According to RPBE, Sn_3 on clean TiC(100) (lowest-lying isomer found, unreacted with the support) (remark: the same calculation in r2SCAN+rVV10 missed its lab check) has an energy gain per atom on clustering of isolated adatoms (positive if clustering is favourable) of 0.77 eV, a ΔE for detaching one adatom to infinite separation on the surface of 1.12 eV and a binding energy per atom relative to free atoms (positive = bound) of 2.92 eV. At the B3LYP-D4/C-PCM level, the aqueous cleavage of the Si-O bond of Si(OSiH3)(OH)2-OSiH3 (a cluster model of SiO2) by acid hydrolysis with H3O⁺ (4 further explicit waters, etchant at 1 mol/L, associative path) (remark: this method missed its lab check; probably too high, as the hydronium must stay beside the bond) shows a ΔG at 25 °C from the lower to the upper of the two points defining the ωB97M-V barrier of 89.0 kJ/mol.